Simulation summary

## β-Si3N4(0001) with 6.0 F and 6.0 NH per nm², recoil ejection of NH from the surface, kick along the outward normal to the group NH as a whole, which has 2 N-Si bonds to the surface and whose N lies 1.32 Å below the highest atom, 1.50 nm² cell at 0 K, one trajectory after a recoil of 12.06 eV
r2SCAN molecular dynamics results
restoring force on NH at 4.46 fs: 6.88 eV/Å
restoring force on NH at 9.73 fs: 7.29 eV/Å
restoring force on NH at 16.45 fs: 3.42 eV/Å
restoring force on NH at 24.87 fs: 1.80 eV/Å
restoring force on NH at 35.13 fs: 1.17 eV/Å
restoring force on NH at 47.59 fs: 1.22 eV/Å